Calculated properties

We ran GGA-PBEsol on PtNiGeSi (Pm) and found that its volume is 14.0 Å³ per atom.
When MoSSe (P-6m2) is calculated with PBE+D3(BJ), the lattice constant a is 3.210 Å, the lattice constant c is 12.40 Å, the density is 6.211 g/cm³, the mean distance to the nearest neighbour is 2.464 Å and the mean distance from Mo to its 6 nearest neighbours is 2.464 Å.
When a 2D form of Bi<sub>2</sub>SeTe<sub>2</sub> (two monolayers stacked with a 180° twist, tellurium above selenium) is calculated with HSEsol, the computed smallest direct gap is 1.139 eV.
When orthorhombic Al<sub>2</sub>GaP<sub>2</sub>As (#44) is calculated with GFN1-xTB (tight binding), the volume is 21.8 Å³ per atom.
We ran HSE06@PBE on a 2D form of WSe<sub>2</sub> (bilayer, 180° twist, Se on top of Se) (remark: doubtful: the step to a band edge, which was taken from another method's bands, may not hold here) and found that its computed smallest direct gap is 2.286 eV.
We ran r²SCAN on monoclinic K<sub>4</sub>Ag<sub>2</sub>AsP (#12) ((2+2) SL) and found that its electron effective mass is 0.41 electron masses.
We ran GGA-PBEsol on monoclinic Ba<sub>2</sub>AsPBr<sub>2</sub> (#7) ((2+2) SL) and found that its volume is 32.3 Å³ per atom.
We ran DFT-LDA on a 2D form of VS<sub>2</sub> (bilayer, 180° twist, S on top of S) (remark: doubtful) and found that its work function is 6.28 eV.
When a sheet of BiSbTe3 (two layers, turned 180°, Te over a deeper Te) is calculated with PBE+D3(BJ), the lattice constant a is 4.294 Å, the mean distance to the nearest neighbour is 3.054 Å, the height between the outermost atoms is 17.79 Å and the spacing of the two layers' centres is 10.29 Å.
When a 2D form of WSSe is calculated with r²SCAN+rVV10 (remark: doubtful), the electron affinity is 4.05 eV.
When orthorhombic TaWMo<sub>2</sub>As<sub>4</sub> (#25) is calculated with SevenNet-l3i5 (machine-learned potential), the bulk modulus is 131 GPa.
When HfZrTi2Ge4 (Pmm2) (1 + 1 superlattice) is calculated with GGA-PBEsol, the density is 7.988 g/cm³, the mean distance to the nearest neighbour is 2.685 Å, the lattice constant a is 3.802 Å, the lattice constant b is 7.584 Å, the lattice constant c is 4.729 Å and the mean distance from Zr to its 12 nearest neighbours is 2.921 Å.
We ran PET-OMat-S (machine-learned potential) on monoclinic AlGaAsSb (#6) ((2+2) SL) and found that its volume is 26.9 Å³ per atom.
We ran rev-vdW-DF2 on rhombohedral Nb<sub>2</sub>S<sub>2</sub>TeSe (#160) ((1+1) SL) and found that its volume is 21.9 Å³ per atom.
When CaCoO2 (P4/mmm) is calculated with WC, the magnetic moment is 0.51 μB per atom.
We ran rev-vdW-DF2 on a sheet of C (two layers, parallel, C over C) and found that its lattice constant a is 2.465 Å, its mean distance to the nearest neighbour is 1.423 Å, its height between the outermost atoms is 3.578 Å and its spacing of the two layers' centres is 3.578 Å.